compound, method, computed band gap [eV]
spinel MnCr2S4, r2SCAN, 1.45